First-principles data

cubic TiCoRuZn [#216]
functional: r²SCAN
reflectivity at 450 nm: 55 %
reflectivity at 550 nm: 55 %
reflectivity at 633 nm: 50 %
reflectivity at 650 nm: 50 %

tetragonal Ni₂PdCu [#123]
functional: r²SCAN
reflectivity at 450 nm: 58 %
reflectivity at 550 nm: 63 %
reflectivity at 633 nm: 66 %
reflectivity at 650 nm: 67 %

rhombohedral CaSc₃Rh₄ [#166]
functional: r²SCAN
reflectivity at 450 nm: 30 %
reflectivity at 550 nm: 50 %
reflectivity at 633 nm: 60 %
reflectivity at 650 nm: 61 %

orthorhombic CaRhBi₃ [#38]
functional: r2SCAN+rVV10
reflectivity at 450 nm: 51 %
reflectivity at 550 nm: 56 %
reflectivity at 633 nm: 63 %
reflectivity at 650 nm: 62 %

tetragonal Cu₅AlGe [#123]
functional: r²SCAN
reflectivity at 450 nm: 55 %
reflectivity at 550 nm: 60 %
reflectivity at 633 nm: 77 %
reflectivity at 650 nm: 80 %

ThPd [Pnma]
functional: r²SCAN
reflectivity at 450 nm: 43 %
reflectivity at 550 nm: 59 %
reflectivity at 633 nm: 63 %
reflectivity at 650 nm: 63 %

Fe5Co3 [Pmmm]
functional: r²SCAN
reflectivity at 450 nm: 52 %
reflectivity at 550 nm: 52 %
reflectivity at 633 nm: 54 %
reflectivity at 650 nm: 54 %

hexagonal Sr₂Au₆Ge₃ [#189]
functional: r²SCAN
reflectivity at 450 nm: 44 %
reflectivity at 550 nm: 52 %
reflectivity at 633 nm: 59 %
reflectivity at 650 nm: 60 %

rhombohedral Sc₄Ru₂PdIn [#166]
functional: r²SCAN
reflectivity at 450 nm: 41 %
reflectivity at 550 nm: 44 %
reflectivity at 633 nm: 43 %
reflectivity at 650 nm: 43 %

tetragonal Hf₄NiZn [#124]
functional: r²SCAN
reflectivity at 450 nm: 46 %
reflectivity at 550 nm: 57 %
reflectivity at 633 nm: 60 %
reflectivity at 650 nm: 61 %

tetragonal LaYIn [#107]
functional: r²SCAN
reflectivity at 450 nm: 57 %
reflectivity at 550 nm: 56 %
reflectivity at 633 nm: 55 %
reflectivity at 650 nm: 55 %

LaRh2B2 [I4/mmm]
functional: r²SCAN
reflectivity at 450 nm: 42 %
reflectivity at 550 nm: 43 %
reflectivity at 633 nm: 48 %
reflectivity at 650 nm: 50 %

tetragonal Fe₅ZnAl₂ [#139]
functional: r²SCAN
reflectivity at 450 nm: 49 %
reflectivity at 550 nm: 51 %
reflectivity at 633 nm: 55 %
reflectivity at 650 nm: 57 %

HfTiMn [Imma]
functional: r²SCAN
reflectivity at 450 nm: 50 %
reflectivity at 550 nm: 58 %
reflectivity at 633 nm: 56 %
reflectivity at 650 nm: 56 %

Ba3Pd7Pt2 [R-3m]
functional: r²SCAN
reflectivity at 450 nm: 51 %
reflectivity at 550 nm: 55 %
reflectivity at 633 nm: 51 %
reflectivity at 650 nm: 51 %

rhombohedral Sc₄IrCu₂Al [#166]
functional: r²SCAN
reflectivity at 450 nm: 45 %
reflectivity at 550 nm: 46 %
reflectivity at 633 nm: 49 %
reflectivity at 650 nm: 49 %